Within harmonic transition-state theory on rev-vdW-DF2, the reaction MoH2Cp2* → MoHCp2* + H* on Si-terminated Mo3Si(110) (remark: this method missed its lab check on barriers) is found to have a log10 of the forward rate constant in s⁻¹ (200 °C) of 9.8, a log10 of the forward rate constant in s⁻¹ (300 °C) of 10.5, a log10 of the forward rate constant in s⁻¹ (400 °C) of 11.1, a log10 of the backward rate constant in s⁻¹ (300 °C, per site at unit coverages) of 10.3 and a log10 of the reaction probability per collision from the gas (300 °C) of 0.0.
Within harmonic transition-state theory on optB88-vdW//rev-vdW-DF2, the reaction Co(tmeda)Cl2* + AlH2* → Co(tmeda)Cl* + AlH2Cl* on Al/Co-terminated CoAl(110) (tmeda: tetramethylethylenediamine) (remark: the same calculation in rev-vdW-DF2 missed its lab check on barriers; only an estimate, as no saddle converged; further bonds break past the saddle) is found to have a log10 of the forward rate constant in s⁻¹ (200 °C, per site at unit coverages) of 4.8, a log10 of the forward rate constant in s⁻¹ (300 °C, per site at unit coverages) of 6.2, a log10 of the forward rate constant in s⁻¹ (400 °C, per site at unit coverages) of 7.2 and a log10 of the backward rate constant in s⁻¹ (300 °C, per site at unit coverages) of -6.6.